Formula  Symmetry  Theory  Bulk elastic modulus [GPa]
TlAgTe  Pnma, no. 62  PET-OMAD-S (machine-learned potential)  43